DFT results

Task: estimate the r2SCAN with HSE06 band edges result for the N interstitial (N(i)) in zinc-blende GeSi (remark: a lower state may be missing).
Answer: transition level above valence band (+1/0) 0.32 eV, transition level below conduction band (+1/0) 0.77 eV, transition level above valence band (0/-1) 0.64 eV and transition level below conduction band (0/-1) 0.46 eV

Task: estimate the ωB97M-V//ωB97X-D3(BJ) result for the gas-phase dissociative electron attachment e⁻ + SnF(OH)3 → SnF(OH)2⁻ + OH (remark: not checked against measurements).
Answer: thermochemical threshold energy at 0 K 0.34 eV

Task: estimate the DFT-HSE06 result for polar orthorhombic HfO2 (space group Pca2_1) with 3.12% of the cations replaced by In and 3.12% by Ta (stress-free, one quasi-random Hf30InTaO64 cell) (remark: not checked against measurements).
Answer: lattice constant a 5.247 Å, lattice constant b 5.032 Å and lattice constant c 5.062 Å

Task: estimate the DFT-r2SCAN result for Mg on Ni's site at the antiphase boundary on (112) in NiAl [Pm-3m] (with a shift of 1/2[11-1]).
Answer: Bader charge of Mg (on the site nearest the fault plane) 1.57 e, distance from Mg to its nearest atom (on the site nearest the fault plane) 2.485 Å, Bader charge of Mg (far from the fault) 1.56 e, distance from Mg to its nearest atom (far from the fault) 2.592 Å and relaxation volume (far from the fault) 9.0 Å³

Q: What does r2SCAN+rVV10 give for the etch step H(g) → H (on the site's own Si), with the surface's Si-Si (the named bond) parted (the first reaction of H• near the Si-Si back bond of (*Si)(*SiH)SiH2; once the site has reacted with 1 H2) on Si(110):H (1 H per top Si) (1.25 nm² cell) (remark: its k-points omit Γ, so the gap may be too wide)?
A: The highest occupied level of the slab (before the step, relative to vacuum) is -5.32 eV and the lowest unoccupied level of the slab (before the step, relative to vacuum) is -3.25 eV.

Task: estimate the ωB97M-V//ωB97X-D3(BJ) result for gaseous MoCpBr (name: bromo(cyclopentadienyl)molybdenum) (remark: not checked against measurements).
Answer: vertical ionization energy 6.78 eV, adiabatic ionization energy 6.60 eV, vertical electron affinity 0.93 eV, adiabatic electron affinity 1.00 eV and anion vertical detachment energy 0.98 eV

Task: estimate the transition-state theory on r2SCAN+rVV10 result for the reaction RuCp2 → C10H9Ru* + H* (by C-H scission; RuCp2 = bis(cyclopentadienyl)ruthenium) at a full inhibitor layer of butylphosphonic acid (bound by BuPO3H2 → PC4H10O3* + ½ H2; 5.7 per nm²) on bare Ru(0001) (1.57 nm² cell, gas at 10 Pa) (remark: not checked against measurements; a structure isn't fully relaxed; an inhibitor lifts off the surface, over an unknown barrier; from a constrained structure, not a true saddle; includes a rearrangement of the surface; the final products' energy is unknown; the inhibitors move aside, over an unknown barrier; the reference layer relaxed to a lower form; with estimated vibrations).
Answer: log10 of the net rate per site in s⁻¹, ignoring competing reactions (150 °C) -53.5, log10 of the net rate per site in s⁻¹, ignoring competing reactions (250 °C) -43.4 and log10 of the net rate per site in s⁻¹, ignoring competing reactions (350 °C) -36.4

Task: estimate the HSE06+rVV10 on r2SCAN+rVV10 geometries result for one K atom on an ideal, vacancy-free InSe ML membrane (freestanding) (where it lands, in a periodic sheet of 64 atoms) (remark: the spin state depends on the k-mesh).
Answer: highest filled level relative to the vacuum (on the atom's side) -3.36 eV and lowest empty level relative to the vacuum (on the atom's side) -3.21 eV

Task: estimate the rev-vdW-DF2 result for the reaction CH3CH* → CH3* + CH* on Al/Co-terminated CoAl(110).
Answer: C-C distance in the transition state (breaking bond) 1.94 Å, magnitude of the transition state's imaginary frequency (rigid slab) 452 cm-1, net Bader charge on the adsorbate in the transition state -0.82 e and zero-point correction to the forward barrier 0.00 eV

Task: estimate the r2SCAN-D4//ωB97X-D3(BJ) result for the gas-phase dissociation SiH3CH2SiH2Me → SiH2Me + CH2SiH3 (parent molecule: 1,3-disilabutane) (remark: not checked against measurements).
Answer: bond dissociation energy at 0 K 3.48 eV

Task: estimate the ωB97M-V/SMD//B3LYP-D4 result for the aqueous cleavage of the Si-N bond of SiF3-NHSi(OH)3 (a cluster model of silicon nitride) by HF with H3O⁺ (3 further explicit waters, etchant at 1 mol/L, its parts already together, associative path) (remark: this method missed its lab check; the change with temperature is unreliable; ωB97M-V's Si-N barriers are far below those from measured etch rates).
Answer: Gibbs energy barrier at 80 °C (largest rise from the reactants or any minimum reached first) 47.2 kJ/mol and log10 of the Eyring rate per bond in s⁻¹ (80 °C, 1 mol/L of preassociated etchant) 5.9

Q: What does DFT-r2SCAN give for fluorine substituting for oxygen in amorphous indium zinc oxide with In:Zn = 1:5 (at an O site originally bonded to Zn at 1.93 Å, Zn at 1.99 Å, Zn at 2.04 Å, Zn at 2.07 Å, Fermi level at the conduction band minimum, against ½F2 and ½O2) (remark: a learned potential made the glass; not checked against measurements; one site in one model)?
A: The formation energy (charge +1) is -1.50 eV.